{"formula": "Hf6NiGa2", "sg": "P-62m", "xc": "AM05", "ΔHf [eV per atom]": -0.42}
{"formula": "PbB2ZrO6", "sg": "#148", "xc": "HSE06 hybrid DFT", "ΔHf [eV per atom]": -2.63}
{"formula": "Cs2N3I", "sg": "#127", "xc": "DFT-LDA", "remark": "doubtful: it includes the strain energy of another functional's geometry", "ΔHf [eV per atom]": -0.88}
{"formula": "TaW2Ge", "sg": "#40", "xc": "SCAN", "remark": "doubtful: it includes the strain energy of another functional's geometry", "ΔHf [eV per atom]": -0.04}
{"formula": "Hf4TaNbSe6Te6", "sg": "#1", "xc": "vdW-DF", "remark": "doubtful: it includes the strain energy of another functional's geometry", "ΔHf [eV per atom]": -0.90}
{"formula": "AuInSe2", "sg": "R-3m", "xc": "RPA@r2SCAN", "remark": "doubtful: it includes the strain energy of another functional's geometry", "ΔHf [eV per atom]": -0.23}
{"formula": "BaHgIn", "sg": "#194", "xc": "SCAN", "remark": "doubtful: it includes the strain energy of another functional's geometry", "ΔHf [eV per atom]": -0.66}
{"formula": "Cu2SiSe3", "sg": "#14", "xc": "r2SCAN meta-GGA", "ΔHf [eV per atom]": -0.30}
{"formula": "K6Na6BiAs3", "sg": "#8", "xc": "WC", "remark": "doubtful: it includes the strain energy of another functional's geometry", "ΔHf [eV per atom]": -0.44}
{"formula": "MgCu2SiTe3S", "sg": "#7", "xc": "MACE-MPA-0 (machine-learned potential)", "ΔHf [eV per atom]": -0.38}
{"formula": "TiInF6", "sg": "R-3m", "xc": "optB88-vdW", "remark": "doubtful: it includes the strain energy of another functional's geometry", "ΔHf [eV per atom]": -2.96}
{"formula": "Ge3Si3N8", "sg": "C2", "xc": "PET-MAD-S 1.6+D3(BJ) (machine-learned potential)", "ΔHf [eV per atom]": -0.73}
{"formula": "Fe3CoPdNi", "sg": "#99", "xc": "RPA@PBEsol", "remark": "doubtful: it includes the strain energy of another functional's geometry", "ΔHf [eV per atom]": -0.03}
{"formula": "As2Te3", "sg": "C2/m", "xc": "DFT-LDA", "remark": "doubtful: a label or description may not fit the structure that was computed", "ΔHf [eV per atom]": -0.01, "experiment": "As2Te3 (monoclinic, C2/m): formation enthalpy = -37.7 kJ/mol (298.15 K)"}
{"formula": "MgNi5", "sg": "#65", "xc": "SevenNet-0 (machine-learned potential)", "ΔHf [eV per atom]": -0.04}
{"formula": "Pb5SnS5Se", "sg": "P3m1", "xc": "r2SCAN meta-GGA", "remark": "doubtful: it includes the strain energy of another functional's geometry", "ΔHf [eV per atom]": -0.63}
{"formula": "BaLaS2F", "sg": "#129", "xc": "PET-MAD-S 1.6 (machine-learned potential)", "ΔHf [eV per atom]": -3.00}
{"formula": "Y3SbO6", "sg": "#148", "xc": "MACE-MPA-0 (machine-learned potential)", "ΔHf [eV per atom]": -3.05}
{"formula": "TiMo2TaS8", "sg": "P-6m2", "xc": "rev-vdW-DF2", "ΔHf [eV per atom]": -1.13}
{"formula": "TiNb2CoCu6", "sg": "#99", "xc": "PET-OMat-S (machine-learned potential)", "ΔHf [eV per atom]": 0.02}
{"formula": "Ta2WS2Se4", "sg": "#156", "xc": "r2SCAN+rVV10", "ΔHf [eV per atom]": -0.87}
{"formula": "YNiCu", "sg": "#51", "xc": "DFT-LDA", "ΔHf [eV per atom]": -0.31}
{"formula": "La2Zn2Cu", "sg": "#12", "xc": "HSE06 hybrid DFT", "ΔHf [eV per atom]": -0.29}
{"formula": "Hg3SnSe3Te", "sg": "#38", "xc": "WC", "ΔHf [eV per atom]": -0.29}